C4H6ClCuN10 (P2/c), electrons by r²SCAN + SOC (remark: The undoped crystal's own electrons and holes change the coefficient by 10 μV/K or more up to 10¹⁸ per cm³ at 300 K, up to 10²⁰ at 600 K and up to 10²¹ at 900 K, and the second set's often at heavier doping and lower temperature too. Those values, of which some even have their sign reversed, hang on the gap, and on giving electrons and holes the same relaxation time. r2SCAN usually makes a gap too narrow; The electrons are so heavy that they may hop rather than move in bands, which the calculation assumes) → maximum S²σ/τ at 300 K 3.8 ×10¹⁰ W/(m K² s), maximum S²σ/τ at 600 K 3.3 ×10¹⁰ W/(m K² s), maximum S²σ/τ at 900 K 1.6 ×10¹⁰ W/(m K² s)
tetragonal HfGa₂ (I4₁/amd, tetragonal), hole transport by r²SCAN + SOC (remark: The undoped crystal's own electrons and holes change the coefficient by 10 μV/K or more up to 10²¹ per cm³ at 300 K, up to 10²¹ at 600 K and up to 10²¹ at 900 K, and the second set's often at heavier doping and lower temperature too. Those values hang on the overlap, and on giving electrons and holes the same relaxation time. HSE06 gives these bands no gap) → maximum S²σ/τ at 300 K 1.1 ×10¹⁰ W/(m K² s)